Within HSE06, wurtzite AlN alloyed with Sr and Ti at 25% and 25% of the cation sites, respectively (fully relaxed, single Al24Sr12Ti12N48 SQS) (remark: this method missed its lab check) is found to have a calculated Eg (counting any defect levels) of 2.44 eV. C on Si's site next to Zn on Si's site in diamond cubic Si (Fd-3m) (charge -1, spin 1/2, about Cs symmetry, nucleus: Si with 3 Si at 2.34 to 2.36 Å and 1 Zn at 2.42 Å, 3.78 Å from the atom with the most spin) was studied in DD-PBE0 on HSE06 geometries, where its N↑ − N↓ in the atom's Voronoi cell equals 0.009 electrons. Slip by 1/2[1-11] on (110) in IrAl (Pm-3m, no. 221) (2% biaxial tensile strain in the plane) was studied in r2SCAN, where its slip vector magnitude equals 2.644 Å. An In atom (neighbours O at 2.11, 2.15, 2.17, 2.22, 2.27 and 2.29 Å; nearest metal In at 3.06 Å) in amorphous InGaZnO4 (defect-free, quenched sample 8) was studied in LAK ΔSCF on r2SCAN geometries (remark: not checked against measurements; a learned potential made the glass), where its core-electron binding energy shift ΔCEBE of In 3d from the In mean in the defect-free film equals -0.13 eV. a subsurface Cl interstitial in Al3Sc(111) (Al/Sc termination) (most stable subsurface site at depths of 2.15 to 4.3 Å, 1.1 Cl per nm²) was studied in rev-vdW-DF2 (remark: this method missed its lab check on pure metals; a host atom moved far off its site), where its energy change on inserting one Cl atom into the solid from gaseous HCl with evolution of ½ H2 gas (negative if energy is released) equals 3.19 eV and its E_rel with respect to Cl_ads equals 4.88 eV. Within PBEsol, a single Mn adatom on W(110) (unreacted with the surface) (remark: the same calculation in r2SCAN+rVV10 missed its lab check) is found to have an adatom binding energy Eb, free-atom reference (positive = bound) of 3.91 eV. the gas-phase dissociative electron attachment e⁻ + PH2(NEt2) → PH2⁻ + NEt2 was studied in r2SCAN-D4//ωB97X-D3(BJ) (remark: not checked against measurements), where its minimum energy thermochemically required for the reaction at 0 K equals 1.29 eV. One triplet O2 molecule in a-SiOCN (11 at.% H, Si40O40N18C10H14 supercell) (site: one cell's bottleneck, ring: 10 Si, 4 C, 6 O, center to nearest atom of undisturbed glass: 1.34 Å, shortest contact: O–H 2.14 Å) was studied in transition-state theory on r2SCAN+rVV10 (remark: not checked against measurements; the glass is a bond-switching model; the search can miss sites where the gas takes an electron or reacts; the barrier is only a lower bound for its path; uncertain by an order of magnitude or more; a real film may be far more permeable), where its log₁₀[P/(mol m⁻¹ s⁻¹ Pa⁻¹)] (that cell, dilute gas, 25 °C) equals -23.5, its log₁₀[P/(mol m⁻¹ s⁻¹ Pa⁻¹)] (that cell, dilute gas, 200 °C) equals -20.3 and its log₁₀[P/(mol m⁻¹ s⁻¹ Pa⁻¹)] (that cell, dilute gas, 400 °C) equals -18.6. Within transition-state theory on HSE06-D3(BJ)//r2SCAN+rVV10, H2 adsorbed on a full inhibitor layer of butylphosphonic acid (bound by BuPO3H2 + OH* → PC4H10O3* + H2O; 5.4 per nm²) on OH-terminated amorphous Al2O3 (7.2 OH nm⁻²) (1.11 nm² supercell) (remark: r2SCAN+rVV10 missed its lab check on layers' densities and losses; one patch of a glass that a learned potential made; the reference surface relaxed to a lower form; the slab has a lower form) is found to have a log10 of the molecular desorption rate constant in s⁻¹ at 150 °C of 12.6, a log10 of the molecular desorption rate constant in s⁻¹ at 250 °C of 12.6, a log10 of the molecular desorption rate constant in s⁻¹ at 350 °C of 12.6 and a log10 of the molecular desorption rate constant in s⁻¹ at 450 °C of 12.6. Within r2SCAN, a Zn atom (neighbours O at 1.92, 1.94, 2.01 and 2.04 Å; H at 1.75 Å; nearest metal Ga at 2.91 Å; 1.75 Å from the defect) at interstitial H (charge 0; as H on metal; nearest metals Zn at 1.7 Å, Zn at 1.8 Å, In at 2.9 Å, In at 3.3 Å and In at 3.5 Å) in amorphous oxide with a metal composition of In:Ga:Zn = 2:1:2 (remark: a learned potential made the glass; the structure isn't a minimum in HSE06; this form is never the stable one in HSE06) is found to have a site-projected s spin magnetisation (PAW sphere) of -0.012 electrons, a p contribution to the atom's net spin in its projector augmented-wave (PAW) sphere of -0.001 electrons and a d spin density integrated over the atom's PAW sphere of 0.094 electrons. Ag interstitial in a-SiO2 (charge state +1, ground-state site in each structural model, averaged over models) was studied in r2SCAN (remark: this method missed its lab check; a learned potential made the glass), where its shortest interatomic distance from Ag equals 2.39 Å. Within ωB97M-V//ωB97X-D3(BJ), gaseous PbBr (name: lead monobromide) is found to have a lead 6p content of the orbital vacated by vertical electron removal of 88 %, a bromine 4p content of the orbital vacated by vertical electron removal of 8 %, a fraction of the vertically ionized orbital outside the occupied free-atom shells of 4 % and an RMS radius of the vertically ionized orbital of 1.9 Å. A Cl atom (bonded to Ta; Cl-Ta 2.35 Å; one of 4 alike) of intact adsorbed TaCl5 on α-cristobalite SiO2(101) with 4.9 single silanols per nm² (coverage 0.61 per nm²) was studied in PBEsol ΔSCF on r2SCAN+rVV10 geometries (remark: its lab check passed, but had no case like this), where its EB(Cl 2p3/2) (adsorbate-free surface E_vac = 0, calibrated to one experimental line) equals 204.73 eV. an isolated pair of neutral Ar and Se atoms (lowest electronic state found, relative to the separate atoms) was studied in scalar-relativistic ωB97M-V (remark: not checked against measurements), where its two-body interaction energy at 1.8 Å separation equals 4.239 eV, its two-body interaction energy at 2 Å separation equals 2.172 eV, its two-body interaction energy at 2.2 Å separation equals 1.391 eV, its two-body interaction energy at 2.4 Å separation equals 1.087 eV, its two-body interaction energy at 2.6 Å separation equals 0.533 eV and its two-body interaction energy at 2.8 Å separation equals 0.244 eV. A free-standing 3.04 nm thick (110) film of NiAl (nickel monoaluminide) (Pm-3m, no. 221) (slab of 15 atomic layers, ordered F adlayer (8.6 atoms/nm²) on the top surface, 300 K, transport along [1-10]) was studied in RPBE on rescaled r2SCAN geometries (remark: not checked against measurements), where its G_ball/W equals 33.0 G₀/nm, its ballistic conductance per unit cross-sectional area equals 0.827 ×10¹⁵ S/m², its ballistic conductance per area normalized to the bulk value equals 0.830, its conductivity relative to bulk at the same constant relaxation time equals 0.703 and its ballistic conductance relative to the clean film along the same crystal direction equals 0.935. Within B3LYP-D4/C-PCM with no outer waters, C2H6O2 in aqueous solution (singlet, protonated at alcohol O ×2; ligand, in any protonation state: ethylene glycol) is found to have a highest ν_harm of 3777 cm^-1. Within ωB97X-V, the reactant complex of the gas-phase oxidative addition Ru(cymene) + SiH2Cl2 → Ru(SiH2Cl)(cymene)Cl (triplet; cymene: p-cymene) is found to have a length of the Si–Cl bond that is cleaved in the reaction of 2.05 Å, a Si-Cl Mayer bond order (bond broken by the reaction) of 1.15, a r(Ru–Si) for the bond made in the reaction of 5.22 Å, a Ru-Si MBO (bond formed on reaction) of 0.00, a r(Ru–Cl) for the bond made in the reaction of 5.78 Å and a Ru-Cl MBO (bond formed on reaction) of 0.00. O2/aminated m-HfO2(001) (3.8 μ-NH2 and 3.8 μ-OH per nm²) (adsorbed without dissociation, 0.95/nm²) was studied in r2SCAN+rVV10 (remark: the surface is metastable, as it has a lower form), where its net charge of the adsorbed species by Bader partitioning equals -0.02 e, its vacuum level shift ΔE_vac due to adsorption equals -0.07 eV and its absolute Hirshfeld spin moment of the adsorbate equals 1.96 Bohr magnetons. Within r2SCAN, polar orthorhombic (Pca21) ZrO2 with Mg on 6.25% of the cation sites and compensating vacancies on 3.12% of the O sites (stress-free, one quasi-random Zr30Mg2O62 cell, uniform polarization reversal through the tetragonal structure) (remark: not checked against measurements) is found to have a polarization reversal barrier of 12.9 meV per formula unit, a ΔE between final and initial polarization states, E_final − E_initial, with dopants kept on their original sites of 0.5 meV per formula unit and a spontaneous polarisation along c, taken as half the switched charge of 42.7 μC/cm². Within transition-state theory on r2SCAN+rVV10, the reaction Si-CH3 + HCl → Si-Cl + CH4 of one molecule with one Si-CH3 bond in organosilica glass (SiCOH) with Si:CH3 = 3:1 (model composition Si30C10O55H30) (for one representative 1.83 Å Si–C bond, attacked Si coordinated by 3 O and 1 C, leaving C by 3 H and 1 Si, at 109°, 111° and 112° to the breaking bond) (remark: not checked against measurements; the glass is a bond-switching model; no tunnelling or back reaction) is found to have a log₁₀ A (pre-exponential factor A in s⁻¹, with zero-point correction, 900 °C) of 12.5. Within transition-state theory on r2SCAN+rVV10, (cyclopentadienyl)tris(dimethylamido)hafnium adsorbed on a full inhibitor layer of ethanol (bound by EtOH → C2H5O* + ½ H2; 5.7 per nm²), less one molecule per cell, on pristine Ru(0001) (in-plane cell area 1.57 nm², pressure of the gas 10 Pa) (remark: not checked against measurements; with estimated vibrations) is found to have a log10 of the equilibrium fractional coverage by the intact molecule at 250 °C, ignoring reactions of -9.4. Within r2SCAN-D4//ωB97X-D3(BJ), the gas-phase ion-pair formation e⁻ + TaCl4(OEt) → TaCl4⁻ + OEt⁺ (rearranged) + e⁻ (remark: not checked against measurements; a ground state's spin is unsure) is found to have a minimum energy thermochemically required for the reaction at 0 K of 8.77 eV. The reaction [C4H9S]* + Ru(EtCp)2 → EtCp* + [C4H9S]Ru(EtCp) (Ru(EtCp)2 = bis(ethylcyclopentadienyl)ruthenium) at a full inhibitor layer of butanethiol (bound by BuSH + OH* → C4H9S* + H2O; 2.7 per nm²) on OH-terminated amorphous TiO2 (4.1 OH nm⁻²) (in-plane cell area 1.46 nm², pressure of the gas 10 Pa) was studied in transition-state theory on HSE06-D3(BJ)//r2SCAN+rVV10 (remark: not checked against measurements; from a constrained structure, not a true saddle; one patch of a glass that a learned potential made; the constraint may raise the top; the products lie above the transition state; with estimated vibrations), where its Arrhenius activation energy at 250 °C, relative to the adsorbed state equals 2.16 eV, its log10 of the rate constant from the adsorbed state in s⁻¹ at 250 °C equals -8.1 and its log10 of the reactive sticking coefficient at 250 °C equals -18.5. hafnium substituting for gallium together with added hydrogen near the amorphous HfO2/amorphous InGaZnO4 interface (depth in a-InGaZnO4 = 2.9 Å, relative to interface 1) was studied in HSE06 (remark: one site in one model; not checked against measurements), where its dissociation energy for release of a free H atom, EF = E_VBM of a-InGaZnO4 equals 5.34 eV, its H binding energy with EF at midgap of a-InGaZnO4 (free-atom reference, positive = bound) equals 4.02 eV and its E_bind of H (isolated-atom reference, positive = stable against loss of the atom), EF at the amorphous InGaZnO4 CBM equals 2.71 eV. PF adsorbed on Si-terminated CoSi2(111) was studied in rev-vdW-DF2 (remark: this method missed its lab check), where its formation energy referenced to gas-phase HF, PH3 and H2 equals -1.04 eV. Within B3LYP-D4/C-PCM with no outer waters, [VO3(OH)]2- (solvent: water) (tetrahedral coordination, spin singlet) is found to have a highest ν_harm of 3797 cm^-1. Within LAK on r2SCAN geometries, a Ga atom (neighbours O at 1.85, 1.87, 1.95 and 1.96 Å; H at 2.00 Å; nearest metal Ga at 3.12 Å; 1.83 Å from the defect) at an O vacancy holding one H (charge 0; as H on metal; the missing O was bonded to 3 Ga; nearest metals Ga at 1.8 Å, Ga at 2.0 Å, Ga at 2.6 Å, Ga at 2.7 Å and Ga at 3.0 Å) in Ga2O3 in the amorphous phase (remark: a learned potential made the glass; it may ionize in a larger cell; this form is never the stable one in HSE06) is found to have a site-projected s spin magnetisation (PAW sphere) of 0.014 electrons, a p contribution to the atom's net spin in its projector augmented-wave (PAW) sphere of 0.008 electrons and a d spin density integrated over the atom's PAW sphere of 0.001 electrons. Within ωB97M-V//ωB97X-D3(BJ), the gas-phase dissociative ionization e⁻ + PhPO3H2 → C6H6O3P⁺ (SMILES [O]P(=O)(O)c1ccccc1) + H + 2 e⁻ (parent molecule: phenylphosphonic acid) (remark: not checked against measurements; a ground state's spin is unsure) is found to have a minimum energy thermochemically required for the reaction at 0 K of 14.36 eV. Within ωB97X-D3(BJ), the transition state of the gas-phase reaction HfCpCl3 + Si(NH2)4 → Hf(NH2)CpCl2 + SiCl(NH2)3 (singlet path; second reactant: a molecular model of an amino group; surface modeled: silicon nitride) (remark: another of the model's groups binds in the highest saddle, which may lie too low) is found to have an incipient Si–Cl bond distance of 3.25 Å and a Si–Cl Mayer bond order (forming bond) of 0.13. Within harmonic transition-state theory on r2SCAN+rVV10//rev-vdW-DF2, the reaction Ir(EtCp)(cod)* → Ir(cyclo[CCH2CH2CHCHCH2CH2CH])(EtCp)* + H* on Ir(111) precovered with 5.0 O per nm² (1.61 nm² cell, cod: 1,5-cyclooctadiene) (remark: the same calculation in rev-vdW-DF2 missed its lab check on clean surfaces' barriers; the barrier may be too high, as the path starts above the reactants' lowest state; may be too fast, as any rise to the separated fragments isn't counted) is found to have a 200 °C forward rate constant, log10(k/s⁻¹) of 6.3, a 300 °C forward rate constant, log10(k/s⁻¹) of 7.5 and a 400 °C forward rate constant, log10(k/s⁻¹) of 8.4. Within HSE06 on r2SCAN+rVV10 geometries, Ce-doped antipolar orthorhombic Pbca Hf0.5Zr0.5O2 with 6.25% of the cation sites occupied by Ce (film constrained in plane to the (001) net of the polar phase, biaxially strained by +1%, own lowest-energy orientation, alloy modeled by one Hf15Zr15Ce2O64 SQS) (remark: not checked against measurements) is found to have a ΔE relative to the polar Pca2_1 film of -6.0 meV per formula unit. electron-impact cracking of RhCl(CO) gas to RhCl⁺ + CO + 2e⁻ was studied in PBE0-D3(BJ)//ωB97X-D3(BJ) (remark: not checked against measurements; a ground state's spin is unsure), where its minimum energy thermochemically required for the reaction at 0 K equals 10.99 eV.